| Compound | System | Theory | Remark | Result |
|---|---|---|---|---|
| cyclo[CH2CH2CH2CH2CH2CH2CHCH]* → cyclo[CH2CH2CH2CHCH2CH2CHCH]* + H* on Al-terminated θ-CuAl2(001) | - | harmonic transition-state theory on RPBE//rev-vdW-DF2 | - | log₁₀ of the forward rate constant k_f (s⁻¹) at 200 °C -10.8; log₁₀ of the forward rate constant k_f (s⁻¹) at 300 °C -6.8; log₁₀ of the forward rate constant k_f (s⁻¹) at 400 °C -4.0; log10 of the backward rate constant in site⁻¹ s⁻¹ at 300 °C and unit coverages -0.3; log10 of the reactive uptake coefficient per gas-surface collision at T = 300 °C -23.5 |
| the reaction Ru(EtCp)(dmpd)* + H* → Ru(EtCp)* + Hdmpd* on Ru(0001) precovered with 5.0 H per nm² | 1.59 nm² cell, Hdmpd: 2,4-dimethyl-1,3-pentadiene, dmpd: 2,4-dimethylpentadienyl | harmonic transition-state theory on r²SCAN+rVV10//rev-vdW-DF2 | the same calculation in rev-vdW-DF2 missed its lab check on clean surfaces' barriers; the barrier may be too high, as the path starts above the reactants' lowest state; the search may have missed a lower arrangement of the layer; the barrier may be too low, as DFT didn't follow the whole path; DFT didn't follow the whole path; may be too fast, as any rise to the separated fragments isn't counted | log10 of the forward rate constant in s⁻¹ at 200 °C, per site at unit coverages -0.8; log10 of the forward rate constant in s⁻¹ at 300 °C, per site at unit coverages 1.6; log10 of the forward rate constant in s⁻¹ at 400 °C, per site at unit coverages 3.3 |
| elementary step CHCHO* + O* → CCHO* + OH* on Mo(321) | - | harmonic transition-state theory on rev-vdW-DF2 | this method missed its lab check on barriers | log10 of the forward rate constant in s⁻¹ at 200 °C, per site at unit coverages 2.3; log10 of the forward rate constant in s⁻¹ at 300 °C, per site at unit coverages 4.1; log10 of the forward rate constant in s⁻¹ at 400 °C, per site at unit coverages 5.4; log10 of the backward rate constant in site⁻¹ s⁻¹ at 300 °C and unit coverages 4.8 |
| the reaction CH3CH2CH2CH2* → CH3CH2CH2CH* + H* on Al/Rh-terminated RhAl(110) | - | harmonic transition-state theory on rev-vdW-DF2 | this method missed its lab check on barriers | log₁₀ of the forward rate constant k_f (s⁻¹) at 200 °C 6.8; log₁₀ of the forward rate constant k_f (s⁻¹) at 300 °C 7.9; log₁₀ of the forward rate constant k_f (s⁻¹) at 400 °C 8.7; log10 of the backward rate constant in site⁻¹ s⁻¹ at 300 °C and unit coverages 8.9 |
| loss of one H atom from adsorbed CCHCHCHCHC to the Rh(111) surface, leaving CCHCHCCHC* and H* | - | harmonic transition-state theory on RPBE//rev-vdW-DF2 | - | log₁₀ of the forward rate constant k_f (s⁻¹) at 200 °C 6.7; log₁₀ of the forward rate constant k_f (s⁻¹) at 300 °C 8.0; log₁₀ of the forward rate constant k_f (s⁻¹) at 400 °C 8.9; log10 of the backward rate constant in site⁻¹ s⁻¹ at 300 °C and unit coverages 9.0 |
| SiCl2N(CH3)2* → SiClN(CH3)2* + Cl* on the Si-terminated (10-11) surface of hexagonal MoSi2 | - | harmonic transition-state theory on rev-vdW-DF2 | this method missed its lab check on barriers | log₁₀ of the forward rate constant k_f (s⁻¹) at 200 °C 9.4; log₁₀ of the forward rate constant k_f (s⁻¹) at 300 °C 10.1; log₁₀ of the forward rate constant k_f (s⁻¹) at 400 °C 10.5; log10 of the backward rate constant in site⁻¹ s⁻¹ at 300 °C and unit coverages 4.6 |
| SiClN(CH3)2(ads) → SiN(CH3)2(ads) + Cl(ads) on TiSi(210) (Si termination, b < c < a setting) | - | harmonic transition-state theory on r²SCAN+rVV10//rev-vdW-DF2 | the same calculation in rev-vdW-DF2 missed its lab check on barriers | log₁₀ of the forward rate constant k_f (s⁻¹) at 200 °C 10.2; log₁₀ of the forward rate constant k_f (s⁻¹) at 300 °C 10.6; log₁₀ of the forward rate constant k_f (s⁻¹) at 400 °C 10.9; log10 of the backward rate constant in site⁻¹ s⁻¹ at 300 °C and unit coverages 10.7 |
| elementary step IrF6* + B* → IrF5* + BF* on Ir(211) | - | harmonic transition-state theory on rev-vdW-DF2 | this method missed its lab check on barriers | log10 of the forward rate constant in s⁻¹ at 200 °C, per site at unit coverages 3.6; log10 of the forward rate constant in s⁻¹ at 300 °C, per site at unit coverages 5.1; log10 of the forward rate constant in s⁻¹ at 400 °C, per site at unit coverages 6.3; log10 of the backward rate constant in site⁻¹ s⁻¹ at 300 °C and unit coverages -17.0 |